Computed values

We ran MACE-MPA-0 (machine-learned potential) on Ta2WCo9 [#160] (remark: without LO-TO splitting) and found that its highest Γ-point phonon frequency is 280 cm^-1.
We ran DFT (PBE) on Cr5ZnAs3 [#165] and found that its maximum local spin moment is 2.340 μ_B.
We ran HSE06@PBE on MgZnSn2O6 [R3] and found that its calculated bandgap is 3.76 eV.
We ran DFT (PBEsol) on Zn6SeTe5 [Cmmm] and found that its mean atomic volume is 22.0 Å^3/atom.
We ran DFT (PBE) on rock-salt HfC [Fm-3m] (+3% biaxial strain in the (110) plane, other dimensions held) and found that its nearest-neighbor distance averaged over all atoms is 2.364 angstrom, its shortest Hf–X distance (X in the first shell) is 2.364 angstrom and its maximum distance from Hf to its first-shell neighbors is 2.398 angstrom.
We ran DFT (PBEsol) on Si3GeSn2 [#119] (at 3 GPa) (remark: without LO-TO splitting) and found that its highest Γ-point phonon frequency is 382 cm^-1.
We ran DFT (PBE) on BiMn2VO7 [#8] (-1% biaxial strain in the (001) plane) and found that its maximum local spin moment is 3.586 μ_B, its energy relative to the unstrained structure is 2.089 meV atom⁻¹ and its half-trace of the in-plane stress tensor (compression negative) is -2.493 GPa.
We ran PET-MAD-S 1.6+D3(BJ) (machine-learned potential) on ordered MoSSe0.5Te0.5 [#156] and found that its wavenumber of the lowest-lying optical phonon at the Brillouin zone centre (negative if imaginary) is 29.67 cm^-1.
We ran PET-OMat-S (machine-learned potential) on Mn3Pd3AsP2 [P-6] and found that its incompressibility is 95 GPa.
When Mg4CoCu [P6222] is calculated with DFT (PBE), the mean atomic volume is 17.7 Å^3/atom.
We ran r2SCAN meta-GGA on ordered Zr0.5Ti0.5N [#166] and found that its electronic DOS in a window of about ±0.2 eV centered on the Fermi energy is 0.393 states/eV per atom and its relative energy vs. the P3m1 polymorph is -1.87 meV atom⁻¹.
When FeAg [#65] is calculated with DFT (PBEsol), the enthalpy of formation is 0.45 eV/atom.